DFT results

r2SCAN predicts that monoclinic Fr$_2$Na$_3$H$_5$ [C2/m] has a nearest neighbours (Na–H) of 2.21 Å and a nearest neighbours (Fr–H) of 3.18 Å.
r2SCAN predicts that Ba8Pd4Sc3O18 [Pm-3m] has a nearest neighbours (Pd–O) of 1.99 Å, a nearest neighbours (Sc–O) of 2.09 Å and a nearest neighbours (Ba–O) of 2.75 Å.
r2SCAN predicts that orthorhombic Ti$_2$Ru$_3$Si [Cmmm] has a nearest neighbours (Ru–Si) of 2.56 Å and a nearest neighbours (Ti–Ru) of 2.60 Å.
r²SCAN+rVV10 gives UH₂Br₂ [C2/m, monoclinic] a nearest neighbours (U–H) of 2.19 Å and a nearest neighbours (H–Br) of 2.59 Å.
r²SCAN+rVV10 predicts that monoclinic Ag$_3$Co(NH$_3$)$_2$(CN)$_6$ [C2/c] has a nearest neighbours (N–H) of 1.02 Å, a nearest neighbours (C–N) of 1.16 Å, a nearest neighbours (Co–C) of 1.86 Å and a nearest neighbours (Ag–N) of 2.11 Å.
r2SCAN predicts that hexagonal Hf$_2$MnGa$_3$ [P6$_3$/mmc] has a nearest neighbours (Ga–Ga) of 2.56 Å, a nearest neighbours (Mn–Ga) of 2.59 Å and a nearest neighbours (Hf–Ga) of 2.98 Å.
r2SCAN gives trigonal V$_{10}$Ga$_6$N [P-31m] a nearest neighbours (V–N) of 2.04 Å, a nearest neighbours (V–V) of 2.43 Å and a nearest neighbours (V–Ga) of 2.52 Å.
r2SCAN predicts that tetragonal Ca$_5$RhPd$_4$ [P4/mmm] has a nearest neighbours (Ca–Rh) of 2.97 Å and a nearest neighbours (Ca–Pd) of 3.01 Å.
r2SCAN predicts that CuAgZn [Imm2] has a nearest neighbours (Cu–Zn) of 2.50 Å and a nearest neighbours (Cu–Ag) of 2.70 Å.
r2SCAN predicts that Si19Te8 [R3c] has a nearest neighbours (Si–Si) of 2.35 Å and a nearest neighbours (Si–Te) of 2.59 Å.
r²SCAN+rVV10 gives monoclinic CH$_3$Cl$_3$Te [P2$_1$/c] a nearest neighbours (C–H) of 1.09 Å, a nearest neighbours (C–Te) of 2.12 Å and a nearest neighbours (Te–Cl) of 2.38 Å.
r2SCAN gives hexagonal lanthanum tristannide (LaSn$_3$) [P6$_3$/mmc] a nearest neighbours (Sn–Sn) of 3.10 Å and a nearest neighbours (La–Sn) of 3.41 Å.
r2SCAN gives orthorhombic Zr$_6$Cu$_5$Al [Immm] a nearest neighbours (Zr–Cu) of 2.76 Å and a nearest neighbours (Zr–Al) of 2.88 Å.
r²SCAN+rVV10 gives K2PdI2Br2 [Pmm2] a nearest neighbours (Pd–Br) of 2.50 Å, a nearest neighbours (Pd–I) of 2.60 Å and a nearest neighbours (K–Br) of 3.34 Å.
r²SCAN+rVV10 gives triclinic C$_{12}$H$_{11}$Br$_2$HgN$_9$O [P-1] a nearest neighbours (O–H) of 0.97 Å, a nearest neighbours (C–H) of 1.08 Å, a nearest neighbours (C–N) of 1.32 Å, a nearest neighbours (N–N) of 1.36 Å, a nearest neighbours (H–Br) of 2.48 Å and a nearest neighbours (Hg–Br) of 2.49 Å.
r²SCAN+rVV10 predicts that orthorhombic BaHgSnSe$_4$ [Ama2] has a nearest neighbours (Sn–Se) of 2.49 Å, a nearest neighbours (Hg–Se) of 2.56 Å and a nearest neighbours (Ba–Se) of 3.33 Å.
r2SCAN predicts that tetragonal Ni$_2$RhCuN [P4/mmm] has a nearest neighbours (Ni–N) of 1.86 Å, a nearest neighbours (Rh–N) of 1.98 Å and a nearest neighbours (Rh–Cu) of 2.63 Å.
r2SCAN predicts that tetragonal Ni$_2$MoGa [P4/mmm] has a nearest neighbours (Ni–Ga) of 2.48 Å and a nearest neighbours (Ni–Mo) of 2.65 Å.
r2SCAN gives monoclinic YCoAl$_{11}$ [C2/m] a nearest neighbours (Co–Al) of 2.53 Å, a nearest neighbours (Al–Al) of 2.55 Å and a nearest neighbours (Y–Al) of 3.22 Å.
r²SCAN+U predicts that In₂UMoO₈ [Cmmm, orthorhombic] has a nearest neighbours (Mo–O) of 1.97 Å, a nearest neighbours (U–O) of 2.06 Å and a nearest neighbours (In–O) of 2.13 Å.
r2SCAN gives orthorhombic HfZr$_2$IrAu$_2$In$_3$ [Amm2] a nearest neighbours (Au–In) of 2.71 Å, a nearest neighbours (Ir–In) of 2.73 Å, a nearest neighbours (Hf–Ir) of 2.79 Å and a nearest neighbours (Zr–Ir) of 2.86 Å.
r²SCAN+rVV10 gives triclinic C$_{10}$H$_8$O$_2$ [P-1] a nearest neighbours (C–H) of 1.08 Å and a nearest neighbours (C–O) of 1.20 Å.
r2SCAN gives orthorhombic Cs$_2$KCdF$_5$ [Immm] a nearest neighbours (Cd–F) of 2.18 Å, a nearest neighbours (Cs–F) of 2.92 Å and a nearest neighbours (K–F) of 3.15 Å.
r2SCAN gives rhombohedral Na$_3$CrNp$_3$S$_8$ [R-3m] a nearest neighbours (Cr–S) of 2.52 Å, a nearest neighbours (Np–S) of 2.76 Å and a nearest neighbours (Na–S) of 2.88 Å.
r2SCAN gives rhombohedral SrNiSi$_2$ [R-3m] a nearest neighbours (Ni–Si) of 2.35 Å and a nearest neighbours (Sr–Si) of 3.17 Å.
r2SCAN predicts that monoclinic Ce$_5$ThP$_6$ [C2/m] has a nearest neighbours (Th–P) of 2.93 Å and a nearest neighbours (Ce–P) of 2.96 Å.
r²SCAN+rVV10 gives rhombohedral K$_4$La$_3$YTe$_8$ [R-3m] a nearest neighbours (Y–Te) of 3.13 Å, a nearest neighbours (La–Te) of 3.22 Å and a nearest neighbours (K–Te) of 3.49 Å.
r2SCAN predicts that monoclinic RbNaBi$_2$O$_4$ [C2] has a nearest neighbours (Bi–O) of 2.08 Å, a nearest neighbours (Na–O) of 2.39 Å and a nearest neighbours (Rb–O) of 2.71 Å.
r2SCAN gives monoclinic Sc$_3$Hf$_2$Zr [P2$_1$/m] a nearest neighbours (Hf–Hf) of 3.13 Å, a nearest neighbours (Hf–Zr) of 3.14 Å, a nearest neighbours (Sc–Hf) of 3.14 Å and a nearest neighbours (Sc–Zr) of 3.15 Å.
r²SCAN+rVV10 gives TlSb [C2/m] a nearest neighbours (Sb–Sb) of 2.90 Å and a nearest neighbours (Tl–Sb) of 3.34 Å.
r2SCAN predicts that V4GaC2As [P-6m2] has a nearest neighbours (V–C) of 2.02 Å, a nearest neighbours (V–As) of 2.51 Å and a nearest neighbours (V–Ga) of 2.70 Å.
r2SCAN gives CaLa5Zn6 [Cmmm] a nearest neighbours (Ca–Zn) of 3.19 Å and a nearest neighbours (La–Zn) of 3.20 Å.